Calculated properties

With r2SCAN, we obtain for MgZnO2 (Pmc21) with 6.25% of the Mg sites occupied by Sb (1.3×10²¹ cm⁻³) (ordered alloy, periodic array of neutral dopants, at the undoped r2SCAN lattice, site symmetry m, no spin-orbit coupling) (remark: not checked against measurements; another form is close in energy, and other methods may prefer it) a doping-induced shift of the lowest sublevel of the split valence band edge of -0.133 eV, a spectral weight w of the lowest-lying state split from the VB edge of 39 %, a doping-induced shift of the second-lowest sublevel of the split valence band edge of 0.070 eV and a share of the valence-band-edge spectral weight in the second-lowest split level of 45 %. With HSE06, we obtain for the N_As–V_As complex in GaAs (net spin 0 μB at charge +1 and 1 μB at charge 0) (remark: one charge is never the lowest (negative U); such barriers missed their lab check, and real ones can be far lower) a Marcus electron-capture barrier, q = +1 of 0.00 eV, a classical hole trapping barrier from configuration-coordinate potential energy curves, defect charge 0 before capture of 0.10 eV and a Marcus barrier for valence-band hole capture by the 0 charge state of 0.05 eV. With r2SCAN with HSE06 band edges, we obtain for In_Al in luzonite-type Ga3AlAs4 (an ordered alloy) an only stable charge state q of 0.00 e. Calculations on Ti(CH3CH(CH2)O)(CH3CH(CH3)O) adsorbed on Si/Ti-terminated Ti5Si3(0001) with rev-vdW-DF2 (remark: the program warned about an electronic state) yield a Ti-O bond length of the adsorbed species of 1.99 angstrom and a C-O bond length of the adsorbed species of 1.45 angstrom. Calculations on Fd-3m Si_(1−x)Mn_x with x = 1.56% (7.7×10²⁰ substitutional Mn atoms per cm³) (periodic array of neutral dopants, at the undoped r2SCAN lattice, site symmetry -43m, no spin-orbit coupling) with HSE06 on r2SCAN geometries (remark: not checked against measurements; the valence band edge is ill-defined) yield a first moment of the lowest minority-spin Mn d conduction-band level above the VBM of 1.90 eV, a lowest minority-spin conduction-band Mn d level, bottom relative to E_VBM of 1.90 eV, an E_top − E_VBM of the lowest minority-spin Mn d resonance in the conduction band of 1.90 eV, a filling of the lowest minority-spin Mn d level in the conduction band of 0.0 % and a PDOS weight on Mn of the lowest minority-spin Mn-d conduction-band level of 29 %. With r2SCAN+rVV10, we obtain for P21/c HfO2 with 12.5% of the cations replaced by Al and 6.25% by W (stress-free, one quasi-random Hf26Al4W2O64 cell) an average QTAIM atomic charge of Al of 2.60 e, an average QTAIM atomic charge of Hf of 2.72 e, an average QTAIM atomic charge of W of 3.12 e and an average QTAIM atomic charge of O of -1.36 e. Calculations on the reaction Ir(EtCp)(cod)* → Ir(cod)* + (EtCp)* on Ir(211) (cod: 1,5-cyclooctadiene) with r2SCAN+rVV10//rev-vdW-DF2 (remark: the same calculation in rev-vdW-DF2 missed its lab check; an adsorbate's ring lies on the surface, and has nearly left its metal) yield a forward activation barrier from the adsorbed reactant of 0.57 eV. With r2SCAN, we obtain for an extra Cl atom in amorphous Ti35Al15N50 (in one cell, at the highest saddle of the easiest endless path, with nearby atoms Al 2.14, Ti 2.32, Ti 2.36, Ti 2.63 Å away, without zero-point energy) (remark: not checked against measurements; the glass itself settled at a site, which makes this unsure; the glass itself settled at a saddle, which makes this unsure; a cell of the glass isn't fully settled; the settled glass's own saddles weren't calculated, which makes the barrier unsure; a most stable site has a host atom moved to another place, and a lower one may have been missed; one hop may have a higher saddle; an unconverged hop may be higher; for H in metallic glasses such barriers are mostly above the measured ones; a learned potential made the glass) an activation energy of the diffusion coefficient of 4.14 eV. Calculations on a 4-layer stack of WS2 in AbA BaB AcA CaC stacking (sites lettered from the bottom, anions in capitals) with rev-vdW-DF2 (remark: not checked against measurements; this method probably binds layers somewhat too strongly) yield an interlayer binding energy per van der Waals gap of 22.73 meV Å⁻². With PBEsol on r2SCAN geometries, we obtain for an O vacancy (1.4 Å outside the electrode's outer plane; nearest its centre are W at 1.9 Å, Al at 2.0 Å and W at 2.1 Å) in a stack of amorphous Al2O3 film with W(110) top and bottom electrodes and 6.2 × 10¹⁴ cm⁻² of extra oxygen (remark: atoms' shifts narrowly missed their lab check; one small model of the interface; the stack has a lower, rebuilt form) a defect-induced O 1s core-level binding energy shift (initial-state approximation, mean of 2 atoms at 2.7 Å from the defect centre) of 0.03 eV, a defect-induced O 1s core-level binding-energy shift without final-state effects, for an individual atom 2.9 Å from the defect centre of -0.02 eV, a defect-induced W 4f core-level binding-energy shift without final-state effects, for an individual atom 3.1 Å from the defect centre of -0.01 eV, a defect-induced Al 2p core-level binding-energy shift without final-state effects, for an individual atom 3.2 Å from the defect centre of -0.01 eV, a defect-induced Al 2p core-level binding-energy shift without final-state effects, for an individual atom 3.3 Å from the defect centre of -0.02 eV and an initial-state O 1s core-electron binding energy shift (ΔCEBE) induced by the defect on one atom lying 3.3 Å from its centre, the lower in value of 2 classes at that radius of -0.02 eV. Calculations on an O atom (bonded to 2 In and 1 Zn; 2.73 Å from the defect) at an O vacancy holding one H (charge -1; as H on metal; the missing O was bonded to 1 Ga and 3 Zn; nearest metals Zn at 1.6 Å, Zn at 1.8 Å, Ga at 1.9 Å, Zn at 2.0 Å and In at 3.4 Å) in InGaZnO4 in the amorphous state with HSE06 on r2SCAN geometries (remark: such values missed their lab check; a learned potential made the glass; metals trap two of the electrons, and in HSE06 such forms are almost never as stable as charge +1) yield a ¹⁷O quadrupolar coupling constant C_Q of 5.29 MHz. Calculations on the SiH2I2* → SiH2I* + I* step on Si-terminated t-MoSi2(112) at a C6H6 precoverage of 1.8 nm⁻² (1.65 nm² cell) with RPBE//rev-vdW-DF2 (remark: an adsorbed state may be short-lived) yield a reverse barrier height, E_b,rev, from products at infinite separation on the surface of 1.25 eV. With a collision-limit estimate on ωB97M-V//PBE0-D3(BJ), we obtain for the gas-phase reaction LaCp2Ph → LaCp2 + Ph (remark: not checked against measurements) a log10 k_∞ (s⁻¹), upper bound, 200 °C of -17.7, a log10 k_∞ (s⁻¹), upper bound, 300 °C of -11.1 and a log10 k_∞ (s⁻¹), upper bound, 400 °C of -6.6. With r2SCAN, we obtain for the Sn_In–V_In complex in c-In2O3 (on the In site with 6 O neighbours at a mean 2.18 Å and the In site with 6 O neighbours at a mean 2.19 Å, net spin 1 μB at charge -1 and 0 μB at charge -2, in a metastable form at charge -2) (remark: one charge is never the lowest (negative U); the host also self-traps holes; such barriers missed their lab check, and real ones can be far lower) a Marcus barrier for valence-band hole capture by the -2 charge state of 0.09 eV. Calculations on the ligand transfer F* + Si(CH3)4 → CH3* + SiF(CH3)3, which hands CH3 to a top Li atom (originally bonded to 5 F) on LiF (100) (1.18 nm² cell) with RPBE//r2SCAN+rVV10 (remark: r2SCAN+rVV10 missed its lab check on barriers; a lower path may exist) yield an E_a from the adsorbed state of 3.22 eV, a transition-state energy vs. reactants at infinite separation of 3.42 eV and a reverse activation energy from the adsorbed products of 0.11 eV. With optB88-vdW//rev-vdW-DF2, we obtain for the reaction Ta(N(CH3)2)5(NH3)* → Ta(HN(CH3)2)(N(CH3)2)4(NH2)* on N-terminated ε-TaN(10-11) (remark: the same calculation in rev-vdW-DF2 missed its lab check; further bonds break past the saddle) a forward activation barrier from the adsorbed reactant of 0.47 eV. With r2SCAN+rVV10, we obtain for the reaction Hf-N + HCl → Hf-Cl + H-N of one molecule with one Hf-N bond in Hf2Si2O5N2 in the amorphous state (at one 2.12 Å bond picked for a low transition state, with the attacked Hf bonded to 3 O and 2 N, and the leaving N to 1 Si and 2 Hf at angles of 99° and 135° to the bond, with the molecule beside it, before it reacts) (remark: a learned potential made the glass) a net charge on the attacked Hf by Bader partitioning of 2.54 e, a Bader charge on the leaving N atom of -1.93 e, a net Bader charge on the reacting molecule's Cl of -0.36 e and a net atomic charge of the transferred H from Bader analysis of 0.36 e. Calculations on a near-interface V_Ga for SiO2 on polar-face GaN (3.9 Å into the GaN from interface 2, the N face, (000-1), of GaN against SiO2, at a site bonded to 4 N) with HSE06 (remark: one site in one model; the defect moves or rebonds away from this site; this method missed its lab check) yield an effective Hubbard correlation energy U of the defect at charge 0 of 0.48 eV. Calculations on the recoil ejection of HCl from the surface of rearranged form of amorphous SiO2 with free OH, then modified (added HCl: 2.8 per nm²) (kick along the outward normal to the group HCl as a whole, which has no covalent bonds to the surface and whose Cl lies 1.35 Å below the highest atom, 1.45 nm² cell at 0 K) with PBEsol on r2SCAN geometries (remark: not checked against measurements; a learned potential made the glass) yield an energy to remove a neutral HCl fragment to infinity without any relaxation of 0.76 eV. With r2SCAN, we obtain for the Au_Si–O_i complex in Si (net spin 0 μB at charge +1 and 1 μB at charge 0) (remark: such values missed their lab check) a reorganization energy in charge state +1, from the optimized geometry of charge state 0 of 0.06 eV, a Huang–Rhys factor S for relaxation in charge state +1 from the geometry of charge state 0 of 3.4, an effective phonon energy ħΩ in charge state +1, along the +1/0 configuration coordinate of 19 meV, a reorganization energy in charge state 0, from the optimized geometry of charge state +1 of 0.07 eV, a Huang–Rhys factor S for relaxation in charge state 0 from the geometry of charge state +1 of 3.6 and an effective phonon energy ħΩ in charge state 0, along the +1/0 configuration coordinate of 20 meV. Calculations on a Ga atom (bonded to 4 O; 3.98 Å from the defect) at an O vacancy with one H 3.7 Å away (charge -1; as H on metal; the missing O was bonded to 2 In and 1 Ga; the metals nearest to the vacant site are In at 2.0 Å, In at 2.0 Å, In at 3.4 Å, In at 3.4 Å and In at 3.5 Å) in non-crystalline In-Ga oxide of metal composition In:Ga = 3:1 with HSE06 on r2SCAN geometries (remark: such values missed their lab check; a learned potential made the glass; metals trap two of the electrons, and in HSE06 such forms are almost never as stable as charge +1) yield a quadrupole interaction constant C_Q of the ⁷¹Ga nucleus of 15.4 MHz. With PW6B95-D3(BJ) on a saddle from the learned potential OrbMol-v2, we obtain for the gas-phase oxidative addition Cu(hfac) + HCl → CuH(hfac)Cl (hfac: hexafluoroacetylacetonate) (remark: not checked against measurements; DFT didn't confirm this saddle) an E(TS) − E(separated reactants), triplet path of 249.7 kJ mol⁻¹. Calculations on vacancy-mediated migration of Fe in RuSi in Pm-3m, cubic (on Si's site, paired with a vacancy of Si) with r2SCAN yield a net Bader charge of the Fe atom in the transition state of 0.66 e, a μ(Fe) at the transition state of 3.32 μB, a relaxation volume at the saddle point of 1.8 Å^3 and a shortest Fe–Ru separation in the transition-state geometry of 2.32 angstrom. With HISS, we obtain for O vacancy with 2 added F atoms near the monoclinic HfO2(001)/amorphous SiO2 interface (0.8 Å into the monoclinic HfO2 from interface 2) (remark: one site in one model; a lower state of another sort isn't counted; not checked against measurements) a binding energy (positive if bound) relative to 2 free F atoms (Fermi level at the VBM of monoclinic HfO2) of 4.05 eV and a binding energy (positive if bound) relative to 2 free F atoms (Fermi level at mid-gap of monoclinic HfO2) of 10.56 eV.